Computed values

Formula & Symmetry & Case & Theory & Field gradient Vzz at Ga [10²¹ V/m²] & Asymmetry η of the gradient at Ga & Quadrupole coupling of ⁶⁹Ga [MHz] & Quadrupole resonance frequency of ⁶⁹Ga [MHz] \\
\hline
GaCo2Sm2 & Immm, No. 71 & element: Ga & PBEsol & 7.62 & 0.58 & 31.51 & 16.61 \\